DFT results

RbAuI₃ (C2/m, No. 12) | r²SCAN + spin-orbit coupling (remark: The undoped crystal's own electrons and holes change the coefficient by 10 μV/K or more up to 10¹⁹ per cm³ at 600 K and up to 10²⁰ at 900 K, and the second set's often at heavier doping and lower temperature too. Those values, of which some even have their sign reversed, hang on the gap, and on giving electrons and holes the same relaxation time. r2SCAN usually makes a gap too narrow. HSE06 gives these bands a gap of 0.79 eV) | intrinsic thermopower along the third most conductive direction at 300 K 1007 μV/K | intrinsic thermopower along the third most conductive direction at 600 K 645 μV/K | intrinsic thermopower along the third most conductive direction at 900 K 466 μV/K
Ag₂SiTe₂Se (Cmc2₁, No. 36) | HSE06 + spin-orbit coupling | undoped a-axis Seebeck coefficient at 600 K -181 μV/K | undoped a-axis Seebeck coefficient at 900 K 16 μV/K | Seebeck tensor component Sbb at 600 K without doping -625 μV/K | Seebeck tensor component Sbb at 900 K without doping -298 μV/K | intrinsic c-axis thermopower at 600 K -780 μV/K | intrinsic c-axis thermopower at 900 K -475 μV/K
TaSiAs (P4/nmm, No. 129) | r²SCAN + spin-orbit coupling (remark: The undoped crystal's own electrons and holes change the coefficient by 10 μV/K or more up to 10²¹ per cm³ at 300 K, up to 10²¹ at 600 K and up to 10²¹ at 900 K, and the second set's often at heavier doping and lower temperature too. Those values hang on the overlap, and on giving electrons and holes the same relaxation time. r2SCAN can close a real gap. HSE06 gives these bands no gap) | undoped a-axis Seebeck coefficient at 300 K 17 μV/K | undoped a-axis Seebeck coefficient at 600 K 14 μV/K | undoped a-axis Seebeck coefficient at 900 K 14 μV/K | intrinsic c-axis thermopower at 300 K -18 μV/K | intrinsic c-axis thermopower at 600 K -28 μV/K | intrinsic c-axis thermopower at 900 K -29 μV/K
LaBi3S6 (P21/m) | HSE06 + spin-orbit coupling | thermoelectric power of the undoped crystal at 900 K -124 μV/K
Al₂SiSe (I-42d, No. 122) | HSE06 + spin-orbit coupling | undoped a-axis Seebeck coefficient at 900 K -302 μV/K | intrinsic c-axis thermopower at 900 K -259 μV/K
LaYCu₂O₂Te₂ (P4mm, No. 99) | HSE06 + spin-orbit coupling | thermoelectric power of the undoped crystal at 900 K 237 μV/K
Sc2TiRh5B2 (P4/mbm) | r²SCAN + spin-orbit coupling (remark: The undoped crystal's own electrons and holes change the coefficient by 10 μV/K or more up to 10²¹ per cm³ at 300 K, up to 10²¹ at 600 K and up to 10²¹ at 900 K, and the second set's often at heavier doping and lower temperature too. Those values, of which some even have their sign reversed, hang on the overlap, and on giving electrons and holes the same relaxation time. r2SCAN can close a real gap) | undoped a-axis Seebeck coefficient at 300 K -20 μV/K | undoped a-axis Seebeck coefficient at 600 K -23 μV/K | undoped a-axis Seebeck coefficient at 900 K -16 μV/K | intrinsic c-axis thermopower at 300 K -4 μV/K | intrinsic c-axis thermopower at 600 K -8 μV/K | intrinsic c-axis thermopower at 900 K -11 μV/K
NdPdAs (P6₃/mmc, No. 194) | r²SCAN + spin-orbit coupling (remark: The undoped crystal's own electrons and holes change the coefficient by 10 μV/K or more up to 10²⁰ per cm³ at 300 K, up to 10²¹ at 600 K and up to 10²¹ at 900 K, and the second set's often at heavier doping and lower temperature too. Those values, of which some even have their sign reversed, hang on the overlap, and on giving electrons and holes the same relaxation time. r2SCAN can close a real gap. In the DFT code and without spin-orbit coupling, HSE06 gives these bands no gap) | thermoelectric power of the undoped crystal at 300 K -8 μV/K | thermoelectric power of the undoped crystal at 600 K -13 μV/K | thermoelectric power of the undoped crystal at 900 K -15 μV/K
cubic zinc selenide | r²SCAN + spin-orbit coupling | thermoelectric power of the undoped crystal at 900 K -672 μV/K
CuCdGaS₃ (Cm, No. 8) | HSE06 + spin-orbit coupling | intrinsic S(900 K) along the σ_max axis -176 μV/K | S (undoped, second-best conducting axis, 900 K) -645 μV/K | intrinsic thermopower along the third most conductive direction at 900 K -825 μV/K
DySe₂ (dysprosium diselenide) (P4/nmm, No. 129) | r²SCAN + spin-orbit coupling (remark: The undoped crystal's own electrons and holes change the coefficient by 10 μV/K or more up to 10²⁰ per cm³ at 300 K, up to 10²¹ at 600 K and up to 10²¹ at 900 K, and the second set's often at heavier doping and lower temperature too. Those values hang on the overlap, and on giving electrons and holes the same relaxation time. r2SCAN can close a real gap) | undoped a-axis Seebeck coefficient at 300 K 0 μV/K | undoped a-axis Seebeck coefficient at 600 K 1 μV/K | undoped a-axis Seebeck coefficient at 900 K 1 μV/K | intrinsic c-axis thermopower at 300 K 4 μV/K | intrinsic c-axis thermopower at 600 K -7 μV/K | intrinsic c-axis thermopower at 900 K -23 μV/K
ZnIn2SnAs4 (I-42m) | r²SCAN + spin-orbit coupling (remark: The undoped crystal's own electrons and holes change the coefficient by 10 μV/K or more up to 10¹⁸ per cm³ at 300 K, up to 10¹⁹ at 600 K and up to 10¹⁹ at 900 K, and the second set's often at heavier doping and lower temperature too. Those values, of which some even have their sign reversed, hang on the gap, and on giving electrons and holes the same relaxation time. r2SCAN usually makes a gap too narrow. HSE06 gives these bands a gap of 0.49 eV) | thermoelectric power of the undoped crystal at 300 K -193 μV/K | thermoelectric power of the undoped crystal at 600 K -113 μV/K | thermoelectric power of the undoped crystal at 900 K -86 μV/K